reactant complex of the gas-phase abstraction Si(CH3)3(N(CH3)2) + O → Si(CH3)3(N(CH2)(CH3)) + OH, triplet multiplicity / ωB97M-V//ωB97X-D3(BJ) (remark: not checked against measurements) / enthalpy relative to the separated reactants at 298 K -33.4 kJ mol⁻¹
4H-carborundum, substitutional O on the C site adjacent to substitutional Sc on the Si site, C_h–Si_k site pair, total magnetization 1 μ_B (q = 0) and 0 μ_B (q = -1) / HISS (remark: such values missed their lab check) / photoluminescence linewidth at 0 K for recombination of a valence-band hole with the defect in charge state -1 0.49 eV
SiH₂I adsorbed on Si-terminated NbSi₂(101̄2) precovered with 16.9 Nb per nm², slab cell with a surface area of 1.53 nm² / optB88-vdW//rev-vdW-DF2 (remark: the same calculation in rev-vdW-DF2 missed its lab check on clean surfaces; an adsorbed state may be short-lived; the layer has a lower arrangement that the search missed; the layer is metastable) / formation energy E_f with respect to gaseous SiH₄, HI and H₂ -2.96 eV
aluminium nitride, substitutional Mg on the Al site adjacent to substitutional Si on the Al site, charge state 0 / r²SCAN (remark: such values missed their lab check, which had only other elements) / initial-state chemical shift of the aluminum 2p binding energy for one atom 2.6 Å from the centre of the defect, referenced to the perfect lattice 0.07 eV / initial-state Al 2p ΔBE referenced to the defect-free host (1 atom, distance to defect center 3.4 Å, algebraic minimum over 2 nonequivalent sites at that distance) -0.22 eV / initial-state chemical shift of the aluminum 2p binding energy, referenced to the perfect lattice, for the atom with the higher value of 2 distinct kinds lying 3.4 Å from the centre of the defect 0.24 eV / initial-state ΔE_B(Al 2p) w.r.t. perfect crystal (avg. of 2 atoms at r = 4.1 Å from defect center, lower-valued of 2 site types at this r) -0.27 eV / initial-state Al 2p core-level binding energy shift relative to the pristine crystal, averaged over 3 atoms at 4.1 Å from the defect center (higher value of 2 inequivalent site types at that distance) 0.26 eV
cubic Y2O3 (Ia-3), Cu on Y's site, charge +1, spin 1/2, on the Y site with 6 O at a mean 2.28 Å, about C1 symmetry, nucleus: O with 4 Y at 2.28 to 2.37 Å, 2.7 Å from the atom with the most spin / HSE / principal component of A(¹⁷O) with the smallest absolute value -2.49 MHz / intermediate-magnitude principal value of the ¹⁷O hyperfine tensor -2.72 MHz / oxygen-17 hyperfine interaction tensor eigenvalue farthest from zero -57.7 MHz / core contribution to the ¹⁷O Fermi contact term 15.7 MHz
monoclinic gallium sesquioxide (C2/m), (100) cleavage with H occupying interstitial sites on the fracture plane, β-Ga2O3-type, lattice b < c < a, β = 104°, H at 5.64/nm² or 1 per primitive surface cell, charge-neutral, 1.83 Å gap at the cut, O-terminated top and bottom / r²SCAN (remark: not checked against measurements) / change in the work of rigid separation from the pure host value, per hydrogen atom -0.69 eV / maximum traction under rigid separation 9.02 GPa / peak traction change Δσ_max/σ_max,0 relative to the pure crystal -43.8 %
amorphous ternary oxide containing indium and gallium in a mole ratio of 1 to 1, In atom (with a share of the trapped electrons; neighbours O at 2.08, 2.11 and 2.27 Å; nearest metal Ga at 2.65 Å; 1.47 Å from the defect) at an O vacancy with one H 3.3 Å away (charge -1; as H on metal; the missing O was bonded to 1 In and 2 Ga; the metals nearest to the vacant site are In at 1.5 Å, Ga at 1.7 Å, Ga at 2.7 Å, Ga at 3.5 Å and In at 3.7 Å) / r²SCAN ΔSCF (remark: not checked against measurements; a learned potential made the glass; metals trap two of the electrons, and in HSE06 such forms are almost never as stable as charge +1; without the cell's charged background, about 0.2 eV higher per unit of positive charge) / In 3d core-level binding energy shift relative to the In average in the defect-free film -0.30 eV
α-cristobalite SiO₂(101) slab bearing 4.9 single silanols (≡Si-OH) per square nanometer of surface, band of the Si-O stretch of OH bonded to Si (2 modes per cell) at the reacting site before the step O-Ru(C5H5)* + H2O → O-Ru(OH)* + CpH (earlier: RuCp2 binds at O-H and loses Cp as CpH), 1.6 nm² per periodic cell / rev-vdW-DF2 (remark: not checked against measurements) / IR band intensity per simulation cell (electric field along the surface normal) 110 km/mol
gaseous NbCl5(PMe3), name: pentachloro(trimethylphosphine)niobium / ωB97X-D3(BJ) / ∠(Cl–Nb–P)_max 174 deg
pristine Ir(111), band of the rock of CH3 bonded to Si (mixed with the antisymmetric Si-C stretch of CH3 bonded to Si; the 2nd highest in wavenumber of 3 such; 2 modes per cell) at the reacting site before the step SiMe3* → SiMe2* + Me* (earlier: SiMe3(NMe2) dissociates at its bond to NMe2), 1.0 nm² per periodic cell / r²SCAN+rVV10 (remark: such values missed their lab check in r2SCAN+rVV10) / lowest harmonic frequency in the band 717 1/cm / highest harmonic normal-mode frequency within the band 737 1/cm
gaseous CF3CF2CHF2, name: 1,1,1,2,2,3,3-heptafluoropropane / binary-encounter-Bethe (BEB) theory on G0W0 levels//ωB97X-D3(BJ) (remark: not checked against measurements) / total electron-impact ionization cross section at 200 eV 11.7 Å² / total electron-impact ionization cross section at 500 eV 7.87 Å² / total electron-impact ionization cross section at 1000 eV 5.04 Å²
zinc monoxide, substitutional Na on the Zn site, charge -1, C3v symmetry, atom: the defect's Na, with 4 O as neighbours / HSE06 at r²SCAN's lattice / highest single-atom vibrational wavenumber with all other atoms frozen 290 1/cm